Calculated properties

compound, symmetry, system, method, result
Li5NBr2, Immm, at 12 GPa, r²SCAN, lowest optical phonon frequency at Γ (imaginary shown as negative) 106.1 cm-1; average ε_∞ 3.845; directionally averaged long-wavelength refractive index 1.961
NiSbTe, Pmn2₁, -, AM05, electronic density of states near the Fermi level (within about 0.2 eV) 0.555 states/eV per atom
TlHgFCl₂, P2₁/m, -, r2SCAN+rVV10, directionally averaged hole effective mass (harmonic mean) 1.546 m0
MgVO₂, C2/m, -1% uniaxial strain along [100], mBJ, magnetization M 0.00 μ_B/atom